Q: What does r²SCAN give for near-interface V_Ge in a SiO₂/Si₀.₅Ge₀.₅(001) stack (Si₀.₅Ge₀.₅ strained to the Si lattice) (9.1 Å deep in Si₀.₅Ge₀.₅ from interface 2, site coordinated by 2 Ge and 2 Si) (remark: one site in one model; the same calculation in HSE06 missed its lab check)?
A: The effective correlation energy U (negative for negative-U behavior), charge state +1 is 0.21 eV.

Q: What does LAK on r2SCAN geometries give for an O atom (bonded to 1 In, 1 Ga and 2 Zn; to 1 Ga and 2 Zn without the defect; 3.55 Å from the defect) at interstitial H (charge -1; as a hydroxyl; nearest metals Zn at 2.5 Å, Ga at 2.5 Å, Zn at 2.5 Å, Ga at 2.7 Å and Zn at 3.0 Å) in amorphous phase of In-Ga-Zn-O with 1:3:6 cation stoichiometry (remark: such values missed their lab check; a learned potential made the glass; metals trap two of the electrons, and in HSE06 such forms are almost never as stable as charge +1; includes a lasting rearrangement of the glass)?
A: The ¹⁷O quadrupole coupling constant (C_Q) is -2.28 MHz.

Task: estimate the r2SCAN with semicore states result for the 96 O atoms in amorphous ternary oxide containing indium and zinc in a mole ratio of 2 to 1 (defect-free quenched configuration #5) (remark: such values missed their lab check; a learned potential made the glass).
Answer: average magnitude of the ¹⁷O quadrupole coupling constant C_Q over all O atoms 2.74 MHz, mean oxygen-17 quadrupolar coupling magnitude C_Q for the 19 atoms with 3 metal nearest neighbours 4.46 MHz, mean oxygen-17 quadrupolar coupling magnitude C_Q for the 74 atoms with 4 metal nearest neighbours 2.31 MHz and mean oxygen-17 quadrupolar coupling magnitude C_Q for the 3 atoms with 5 metal nearest neighbours 2.48 MHz

Q: What does HISS give for an O interstitial defect near the Al₂SiO₅–GaN(0001) interface (3.1 Å into the amorphous Al2SiO5 from interface 2, the N face, (000-1), of GaN against Al2SiO5, bonded to 1 Al + 1 O at charge +1, bonded to 1 Al + 1 Si at charge -2) (remark: one site in one model; shallow levels aren't counted; includes a wider rearrangement of the stack; the defect moves or rebonds away from this site)?
A: The most stable defect charge state with the Fermi energy at the valence-band maximum of GaN is 1 e and the favored charge state under n-type-limit conditions, EF = EC of GaN is -2 e.

Task: estimate the PBEsol + Kubo-Greenwood result for randomly distributed Ti_Al substitutional defects in ruthenium aluminide (#221) (2.8 defects per 100 lattice sites, i.e. 6% of the Al sublattice, static lattice, directionally averaged).
Answer: ρ0 9.3 μΩ cm and residual resistivity per unit defect concentration 3.3 μΩ cm per % of sites

Q: What does LC-ωPBE-D3(BJ)/SMD//B3LYP-D4 give for the reaction of the OH⁻ anion with InCl₂(H₂O)–OIn(OH)₂(H₂O) (model compound for In₂O₃) that cleaves the In–O linkage in water (3 extra explicit H2O, [etchant] = 1 M, hydrolysis pathway) (remark: this method missed its lab check; includes the metal's uptake of water; the metal may hold too few waters; forms with a further bridge, which can be much lower, were left out)?
A: The free energy of the pre-reaction complex with respect to the isolated reactants at 25 °C is -62.0 kJ/mol, the ΔG(separated reactants → TS) at 25 °C for In–O rupture is -37.1 kJ/mol and the G(product complex) − G(separated reactants) at 25 °C is -42.7 kJ/mol.

Q: What does r²SCAN give for an O atom (bonded to 3 In and 1 Ga; 2.79 Å from the defect) at an O vacancy holding one H (charge +1; as H on metal; the missing O was bonded to 3 In and 1 Ga; nearest metals In at 2.0 Å, In at 2.4 Å, Ga at 2.5 Å, In at 2.6 Å and In at 2.8 Å) in amorphous ternary oxide containing indium and gallium in a mole ratio of 3 to 1 (remark: such values missed their lab check; a learned potential made the glass; includes a lasting rearrangement of the glass; the sign means little, as η is near 1)?
A: The ¹⁷O quadrupole coupling constant (C_Q) is 2.96 MHz and the asymmetry parameter of the nuclear quadrupole interaction is 0.96.

Q: What does r²SCAN give for a Zn atom (bonded to 5 O; 3.69 Å from the defect) at an O vacancy (charge 0; the missing O was bonded to 1 Ga and 3 Zn; nearest metals Zn at 1.2 Å, Ga at 1.9 Å, Zn at 2.3 Å, Zn at 2.6 Å and Zn at 3.6 Å) in amorphous phase of In-Ga-Zn-O with 2:1:2 cation stoichiometry (remark: not checked against measurements; a learned potential made the glass; with the core hole its sign may differ)?
A: The ΔEB(Zn 1s, initial state) with respect to the pristine-film Zn average is -0.54 eV and the defect-induced initial-state shift in the Zn 1s binding energy of the same atom is -0.04 eV.

Task: estimate the ωB97M-V/SMD//B3LYP-D4 result for Si-N bond breaking by H₃PO₄(aq) in SiCN modeled as a SiF₃-NHCH₃ cluster (explicit solvation by 3 further H2O, 1 mol dm⁻³ etchant, by an associative mechanism) (remark: this method missed its lab check; ωB97M-V's Si-N barriers are far below those from measured etch rates).
Answer: gas-phase electronic contribution to the activation free energy at 25 °C 78.5 kJ/mol, implicit-solvent correction to the activation free energy at 25 °C 9.8 kJ/mol, ΔZPVE term in ΔG‡ (25 °C) -16.1 kJ/mol, thermal enthalpy contribution to ΔG‡ at 25 °C 3.6 kJ/mol and ΔG‡ − ΔH‡ at 25 °C (entropic term, −TΔS‡) -11.3 kJ/mol

Task: estimate the r2SCAN+rVV10 result for Nb_3 cluster on α-cristobalite SiO₂(101) with 4.9 single silanols per nm² (most stable structure that is 3D or stands on the surface).
Answer: shortest Nb-Nb distance in the cluster 2.21 Å, nearest-neighbour distance to surface O 2.31 Å, net atomic charge summed over the cluster, Bader method 0.28 e, net spin magnetization of the cluster by Hirshfeld partitioning 0.9 Bohr magnetons and metal–support adhesion energy of the whole cluster, with the free cluster held in its adsorbed shape (positive if bound) 1.70 eV

Task: estimate the B3LYP-D4/C-PCM with no outer waters result for aqueous [Bi(SO4)(OH)(H2O)5] (distorted pentagonal bipyramidal, singlet, ligand bound by 1 sulfuryl O; ligand, in any protonation state: sulfate).
Answer: harmonic wavenumber of the highest-frequency mode 3829 cm⁻¹

Task: estimate the r2SCAN with half a core hole result for an O atom (neighbours In at 2.08 Å (which has 5 O), In at 2.12 Å (6 O), In at 2.12 Å (6 O)) in amorphous ternary oxide containing indium and zinc in a mole ratio of 1 to 1 (pristine, quenched model 5, 1 eV broadening, energies calibrated against the measured ZnO peak) (remark: such values missed their lab check; a learned potential made the glass).
Answer: onset energy of the oxygen K-edge NEXAFS spectrum at the 0.25 Mb level 531.03 eV, O K-edge XAS intensity-weighted average energy (IWAE, 528–548 eV) 537.96 eV, E_peak (O K-edge XAS, peak 1 of 2) 533.3 eV and O K-edge absorption peak energy (2nd of 2 peaks) 537.0 eV

Task: estimate the transition-state theory on PBEsol result for a single Pd adatom at an A step (with a square microfacet) of Hf(0001) (remark: the same calculation in r2SCAN+rVV10 missed its lab check on barriers; the prefactor is assumed, and may be tenfold off).
Answer: rate constant k(25 °C) per path for descent of the step by the exchange mechanism 0.0014 s⁻¹, rate constant k(100 °C) per path for descent of the step by the exchange mechanism 1.6 s⁻¹, rate constant k(250 °C) per path for descent of the step by the exchange mechanism 5000 s⁻¹ and rate constant k(400 °C) per path for descent of the step by the exchange mechanism 430000 s⁻¹

Q: What does PBE0-D3(BJ) on r2SCAN+rVV10 geometries give for one N2 molecule in amorphous Si₅₂N₅₆H₁₆ (a model of Si-rich SiN:H at 13 at.% H concentration) (lowest-energy solute site in one amorphous cell, centred 2.24 Å from the nearest atom of the solute-free host, minimum solute–host separation r(N–H) = 2.14 Å) (remark: not checked against measurements; the glass is a bond-switching model; for the intact gas, which may also react with the glass)?
A: The solution energy E_sol (gas-phase reference, negative = bound) is 0.06 eV.

Q: What does HISS give for Ptᵢ in alpha-aluminum oxide (N↑ − N↓ equivalent to 1 μB at q = +3 and 0 μB at q = +2) (remark: the same atoms are lower as another defect)?
A: The configuration-coordinate difference ΔQ between the q = +3 and q = +2 equilibrium geometries is 2.06 amu^½ Å and the peak atomic displacement for the +3/+2 charge-state pair is 0.20 Å.

Task: estimate the HSE06 on r2SCAN geometries result for an H atom (neighbours Ga at 1.51 Å (which has 3 O); nearest O at 2.29 and 2.63 Å) at an O vacancy holding one H (charge +1; as H on metal; the missing O was bonded to 3 Ga; nearest metals Ga at 1.6 Å, Ga at 2.8 Å, Ga at 3.0 Å, Ga at 3.1 Å and Ga at 3.3 Å) in amorphous Ga2O3 (remark: such values missed their lab check, which had only other elements; a learned potential made the glass).
Answer: ²H quadrupole coupling C_Q (eQV_zz/h) 0.092 MHz and asymmetry parameter of the nuclear quadrupole interaction 0.07

Task: estimate the PBEsol on HSE06 geometries result for the (B(Si) + S(C)) complex in 4H-silicon carbide (#186) (4H polytype, charge 0, spin 1/2, on the hexagonal site of C and the hexagonal site of Si, about Cs symmetry, nucleus: C with 4 Si at 1.84 to 1.89 Å, 1.84 Å from the atom with the most spin) (remark: the cell is far too small for this state; sensitive to the k-mesh).
Answer: N↑ − N↓ in the atom's Voronoi cell 0.018 electrons

Q: What does HISS give for interstitial H near the Si₂N₂O/Si(001) interface (interface 1, 5.6 Å deep in Si, 2 bonded Si neighbours when charged +1, 1 when charged -1) (remark: one site in one model; a metastable level in HSE06; the same calculation in HSE06 missed its lab check)?
A: The +1/0 trap level above the silicon valence band edge is 1.20 eV.

Q: What does r2SCAN+rVV10 give for a Zr atom (bonded to 4 Cl, and to 3 O of the surface) of intact adsorbed ZrCl4 on hydroxyl-covered MgO(111) bearing 13.1 bridge-bonded OH per nm² (adsorbed at a surface density of 1.09 × 10¹⁴ per cm²)?
A: The smallest bond length d(Zr–Cl) is 2.46 Å, the max. Zr-Cl bond distance is 2.53 Å, the minimum adsorbate–substrate bond length d(Zr–O) is 2.24 Å, the longest adsorbate–surface Zr–O bond is 2.30 Å and the height h above the top non-H atom of the adsorbate-free slab is 1.8 Å.

Q: What does ωB97M-V//ωB97X-D3(BJ) give for gaseous BMe2(Me-amd) (name: (N,N'-dimethylacetamidinato)dimethylborane) (remark: not checked against measurements; the ion is at best metastable)?
A: The first VDE of the corresponding monoanion is 0.49 eV.

Task: estimate the r²SCAN result for Ir(Zn) in zinc oxide (ground-state configuration in each charge state) (remark: not checked against measurements).
Answer: minimum eigenvalue of the elastic dipole tensor P(q = +2), electron chemical potential at the VBM (positive for a defect that expands the host) 7.3 eV, middle eigenvalue of the elastic dipole tensor, charge state +2, EF at the valence band maximum (positive for lattice expansion) 10.2 eV and P1 in the +2 charge state for EF = Ev (elastic dipole principal values ordered P1 ≥ P2 ≥ P3, positive for dilatation of the crystal) 15.9 eV

Task: estimate the HSE06 result for the (Cl(O) + Sc(Zr)) complex in monoclinic zirconium dioxide (#14) (charge -1, spin 1/2, on the O site with 3 Zr at a mean 2.09 Å, about C1 symmetry, nucleus: Sc with 6 O at 2.03 to 2.61 Å and 1 Cl at 2.40 Å, part of the defect, 4.63 Å from the atom with the most spin) (remark: not checked against measurements).
Answer: ⁴⁵Sc quadrupolar coupling constant CQ -16.7 MHz and nuclear quadrupole coupling asymmetry η 0.38

Q: What does HSE06 give for the (As(Si) + Te(Si)) complex in silicon (ground-state configuration in each charge state)?
A: The formation enthalpy change ΔHf of the defect (q = +1, EF = E_VBM) at -1.5% hydrostatic volumetric strain is 139 meV, the formation enthalpy change ΔHf of the defect (q = +1, EF = E_VBM) at +1.5% hydrostatic volumetric strain is -138 meV, the strain-induced change in formation energy of the defect in charge state +1 with the Fermi level at the valence band maximum, most favourable orientation, (001) biaxial strain of -2% is 304 meV, the strain-induced change in formation energy of the defect in charge state +1 with the Fermi level at the valence band maximum, most favourable orientation, (001) biaxial strain of +2% is -85 meV, the ΔE_form (-1% strain, uniaxial stress ∥ [110], q = +1, EF at VBM, most stable orientation) is 99 meV and the ΔE_form (+1% strain, uniaxial stress ∥ [110], q = +1, EF at VBM, most stable orientation) is -45 meV.

Task: estimate the PBE0-D3(BJ)/SMD//B3LYP-D4 with no outer waters result for [Ni(C₆H₅N₃)(H₂O)₅]^2+ + C₆H₅N₃ <=> [Ni(C₆H₅N₃)₂(H₂O)₄]^2+ + H₂O (aqueous) (ligand, in any protonation state: benzotriazole) (remark: the same calculation in ωB97M-V/SMD missed its lab check; the method's mean absolute error on like measurements is 10.0 log units).
Answer: log₁₀ K_bind (25 °C) 1.9

Q: What does r²SCAN give for zinc selenide (#216) (under uniaxial tension along [110], all other stress components relaxed)?
A: The transverse strain ε⊥ orthogonal to [001] and the load under an applied tensile strain of 1% is 0.0 %, the transverse strain ε⊥ orthogonal to [001] and the load under an applied tensile strain of 2.5% is 0.0 %, the transverse strain ε⊥ orthogonal to [001] and the load under an applied tensile strain of 5% is 0.1 %, the transverse strain ε⊥ orthogonal to [001] and the load under an applied tensile strain of 7.5% is 0.2 %, the transverse strain ε⊥ orthogonal to [001] and the load under an applied tensile strain of 10% is 0.3 % and the transverse strain ε⊥ orthogonal to [001] and the load under an applied tensile strain of 12.5% is 0.6 %.

Task: estimate the ωB97M-V//r2SCAN+rVV10 result for RuCp2 adsorbed on bare diamond(100), with symmetric dimers (2×1) (coverage 0.99 per nm², reacted: split into RuC10H8 (on C) and 2 × H (on C), 2 C-H bonds opened) (remark: the same calculation in r2SCAN+rVV10 missed its lab check; other products may be lower).
Answer: reactive adsorption energy from the gas (negative if exothermic) -7.17 eV

Q: What does LAK ΔSCF on r2SCAN geometries give for a Ga atom (with a share of the trapped electrons; neighbours O at 1.83, 1.86 and 1.91 Å; nearest metal In at 2.64 Å; 3.37 Å from the defect) at interstitial H (charge -1; as a hydroxyl; nearest metals In at 2.6 Å, In at 2.8 Å, In at 2.8 Å, In at 2.8 Å and Ga at 2.8 Å) in amorphous ternary oxide containing indium and gallium in a mole ratio of 2 to 1 (remark: not checked against measurements; a learned potential made the glass; metals trap two of the electrons, and in HSE06 such forms are almost never as stable as charge +1; includes a lasting rearrangement of the glass; without the cell's charged background, about 0.2 eV higher per unit of positive charge)?
A: The Ga 2p core-level shift (CLS) from the mean Ga binding energy in the pristine film is -0.24 eV.

Q: What does rev-vdW-DF2 give for an ordered monolayer of the thiol C11H25NS (R-SH → RS* + H*, R = 11-aminoundecyl, H* on a surface anion) on bare TiO₂(110) in the rutile structure (2-molecule cell, 3.49 molecules/nm²) (remark: this kind of calculation missed its lab check; sensitive to the slab's thickness; such changes were mostly too negative; protons moved, so the layer isn't quite the equation's product)?
A: The ΔWF upon coating (vacuum-level offset, band bending not included) is -1.33 eV.

Task: estimate the harmonic transition-state theory on r2SCAN+rVV10//rev-vdW-DF2 result for IrO(CH₂CHCHCH₂)* dissociation to Ir(CH₂CHCHCH₂)* + O* at the (100) surface of iridium (remark: the same calculation in rev-vdW-DF2 missed its lab check on barriers).
Answer: log10 kf(200 °C) in s⁻¹ 6.2, log10 kf(300 °C) in s⁻¹ 7.3, log10 kf(400 °C) in s⁻¹ 8.1 and log10(k_rev/s⁻¹) at 300 °C, per site at unit coverages 5.7

Q: What does optB86b-vdW on r2SCAN geometries give for La migration by the vacancy mechanism in Nb2N (P-31m) (on Nb's site, paired with a vacancy of Nb) (remark: not checked against measurements)?
A: The impurity–vacancy binding energy (positive if attractive) is 1.16 eV.

Q: What does r²SCAN give for a Zn atom (neighbours O at 1.82, 1.88 and 1.94 Å; nearest metal Ga at 2.72 Å; 3.38 Å from the defect) at an O vacancy (charge +2; the missing O was bonded to 1 In, 1 Ga and 2 Zn; nearest metals Ga at 2.5 Å, In at 2.6 Å, Zn at 2.6 Å, Zn at 3.4 Å and Ga at 3.5 Å) in amorphous phase of In-Ga-Zn-O with 1:2:1 cation stoichiometry (remark: not checked against measurements; a learned potential made the glass; without the cell's charged background, about 0.2 eV higher per unit of positive charge; with the core hole its sign may differ)?
A: The ΔEB(Zn 1s, initial state) with respect to the pristine-film Zn average is 1.24 eV and the defect-induced initial-state shift in the Zn 1s binding energy of the same atom is 1.21 eV.

Task: estimate the PBE0-D3(BJ)/SMD//B3LYP-D4 result for the scission of the Si-N bond of Si(NHSiH₃)F₂-NHSiH₃ (a Si3N4 model cluster) by HF₂⁻ in aqueous solution (explicit solvation by 3 further H2O, 1 mol dm⁻³ etchant, by an associative mechanism) (remark: this method missed its lab check).
Answer: ΔG(TS3, Si–O formation) vs. separated reactants at 25 °C 34.1 kJ/mol, ΔG for forming the fourth intermediate, an adduct, from the isolated reactants at 25 °C 13.4 kJ/mol and free energy of the fourth transition state (Si–N bond breaking with hydrogen transfer) with respect to the isolated reactants at 25 °C 18.1 kJ/mol